r2SCAN meta-GGA gives monoclinic HfCuRbSe3 (P2_1/m) a volume per atom of 26.2 Å³/atom.
AMSET without the carriers' screening of phonons (r²SCAN's bands fitted to HSE06's, with spin-orbit coupling) predicts that tetragonal SnCdAg2Te4 (I-4) (temperature: 600, bands: hse06, carriers: electrons, doping: 19) has a 1/τ_POP (electrons, pure crystal, 600 K) of 23.4 per ps and an n-type Seebeck coefficient S (10¹⁹ cm⁻³, 600 K, AMSET) of -143 μV/K.
r2SCAN meta-GGA predicts that tetragonal CuNbSi2 (P4/nmm) has a Drude relaxation time at 300 K (r2SCAN, with any spin-orbit correction) of 36.5 fs, a phonon-limited resistivity at 77 K from the Ziman formula (r2SCAN, including any spin-orbit correction) of 2.01 μΩ·cm, a plasma energy ħω_p calculated with r2SCAN, including any SOC shift of 2.25 eV, a phonon-limited TCR at 300 K (r2SCAN, including any SOC correction) of 0.429 % per K, a resistivity along the most resistive direction divided by that along the least resistive (r²SCAN, any spin-orbit correction included) of 1.23 and an electrical resistivity due to phonon scattering at 300 K in the direction of highest conductivity (r²SCAN plus any spin-orbit coupling correction) of 23.06 μΩ·cm.
r2SCAN meta-GGA gives the monoclinic In2ZnCu2S5 (20-1) surface (Cm) a specific surface energy of 0.57 J/m².